At the rev-vdW-DF2 level, the sublimation 1/2 Zr2(C6H15NSi)2(NMe2)4(s) → ZrC10H27N3Si(g) (C6H15NSi has SMILES CC(C)(C)[Si](C)(C)[N-2]) (molecular crystal, space group P21/c, 2 formula units per primitive cell) (remark: this method missed its lab check on differences between like compounds) shows a change in zero-point vibrational energy (ZPVE) upon sublimation of -2.3 kJ mol⁻¹.

According to rev-vdW-DF2, solid C9H27PSi3 (SMILES C[Si](C)(C)P([Si](C)(C)C)[Si](C)(C)C) (molecular crystal, space group P21/c, 4 formula units per primitive cell) (remark: this method missed its lab check on differences between like compounds) has a change in zero-point vibrational energy (ZPVE) upon sublimation of -2.0 kJ mol⁻¹.

According to rev-vdW-DF2, the sublimation reaction 2 VOF₃(s) → V₂F₆O₂(g) (layered structure, space group P21/c, 4 formula units per primitive cell) (remark: this method missed its lab check on differences between like compounds; the volume may be wrong, to judge by measurements) has a change in zero-point vibrational energy (ZPVE) upon sublimation of -3.4 kJ mol⁻¹.

According to rev-vdW-DF2, solid Zn(C8H16NS2)2 (C8H16NS2 has SMILES CCCN(C(=S)[S-])C(C)CC) (molecular crystal, space group P21/c, 4 formula units per primitive cell, an ordered model of a disordered crystal) (remark: this method missed its lab check on differences between like compounds) has a change in zero-point vibrational energy (ZPVE) upon sublimation of -4.2 kJ mol⁻¹.

At the rev-vdW-DF2 level, solid Sn(C7H15N2O)2 (C7H15N2O has SMILES CN(C)C([O-])=NC(C)(C)C) (molecular crystal, space group P-1, 2 formula units per primitive cell) (remark: this method missed its lab check on differences between like compounds) shows a change in zero-point vibrational energy (ZPVE) upon sublimation of -4.3 kJ mol⁻¹.

At the rev-vdW-DF2 level, solid Ru(C6H4N)(C5H5) (C6H4N has SMILES [N-]=C=C1C=CC=C1) (molecular crystal, space group P212121, 4 formula units per primitive cell, hypothetical packing copied from the Fe analogue) (remark: this method missed its lab check on differences between like compounds) shows a change in zero-point vibrational energy (ZPVE) upon sublimation of -3.7 kJ mol⁻¹.

At the rev-vdW-DF2 level, solid Ga(C4H11N)(Me)Cl2 (C4H11N has SMILES CC(C)(C)N) (molecular crystal, space group P212121, 4 formula units per primitive cell, hypothetical packing copied from the Al analogue) (remark: this method missed its lab check on differences between like compounds) shows a change in zero-point vibrational energy (ZPVE) upon sublimation of -3.9 kJ mol⁻¹.

According to rev-vdW-DF2, 1/4 Mo₄F₂₀(s) → MoF₅(g) (molecular crystal, space group C2/m, 1 formula unit per primitive cell) (remark: this method missed its lab check on differences between like compounds) has a change in zero-point vibrational energy (ZPVE) upon sublimation of -4.1 kJ mol⁻¹.

At the rev-vdW-DF2 level, solid C4H11ClGe (SMILES [CH3][Ge]([CH3])([CH3])[CH2]Cl) (molecular crystal, space group Pna21, 4 formula units per primitive cell, hypothetical packing copied from the Si analogue) (remark: this method missed its lab check on differences between like compounds) shows a change in zero-point vibrational energy (ZPVE) upon sublimation of -2.8 kJ mol⁻¹.

At the rev-vdW-DF2 level, solid Sn(dmae)2 (molecular crystal, space group Aea2, 2 formula units per primitive cell) (remark: this method missed its lab check on differences between like compounds) shows a change in zero-point vibrational energy (ZPVE) upon sublimation of -2.1 kJ mol⁻¹.

At the rev-vdW-DF2 level, solid Zn(tmeda)(C8H4F3O2S)2 (C8H4F3O2S has SMILES O=C(C=C([O-])C(F)(F)F)c1cccs1) (molecular crystal, space group P21/c, 4 formula units per primitive cell) (remark: this method missed its lab check on differences between like compounds) shows a change in zero-point vibrational energy (ZPVE) upon sublimation of -3.9 kJ mol⁻¹.

According to rev-vdW-DF2, the sublimation 1/2 Ti2(C6H15NSi)2(NMe2)4(s) → TiC10H27N3Si(g) (C6H15NSi has SMILES CC[Si]([N-2])(CC)CC) (molecular crystal, space group P21/c, 2 formula units per primitive cell) (remark: this method missed its lab check on differences between like compounds) has a change in zero-point vibrational energy (ZPVE) upon sublimation of -4.2 kJ mol⁻¹.

At the rev-vdW-DF2 level, the solid-to-gas transition of Ga₂(NiPr₂)₂H₄ (molecular crystal, space group C2/c, 2 formula units per primitive cell, hypothetical packing copied from the Al analogue) (remark: this method missed its lab check on differences between like compounds) shows a change in zero-point vibrational energy (ZPVE) upon sublimation of -1.9 kJ mol⁻¹.

According to rev-vdW-DF2, the solid-to-gas transition of Nb₂Br₁₀ (molecular crystal, space group P-1, 1 formula unit per primitive cell) (remark: this method missed its lab check on differences between like compounds) has a change in zero-point vibrational energy (ZPVE) upon sublimation of -1.7 kJ mol⁻¹.

At the rev-vdW-DF2 level, the sublimation reaction 2 AlCl₃(s) → Al₂Cl₆(g) (layered structure, space group C2/m, 2 formula units per primitive cell) (remark: this method missed its lab check on differences between like compounds) shows a change in zero-point vibrational energy (ZPVE) upon sublimation of -4.2 kJ mol⁻¹.

According to rev-vdW-DF2, solid Co(C9H15O2)3 (C9H15O2 has SMILES CCCCC(C(C)=O)=C(C)[O-]) (molecular crystal, space group P-1, 2 formula units per primitive cell) (remark: this method missed its lab check on differences between like compounds) has a change in zero-point vibrational energy (ZPVE) upon sublimation of -6.8 kJ mol⁻¹.